We ran r2SCAN on La2CuInS5 (Cmc2_1) and found that its electron mass parallel to the a-axis is 0.27 m_e, its conduction-band effective mass along b is 0.31 m_e and its c-axis electron effective mass is 0.63 m_e.
When GdBiCu2O2Se2 (P4mm) is calculated with r2SCAN, the electron eff. mass (ab plane) is 0.17 m_e and the c-axis electron effective mass is 0.56 m_e.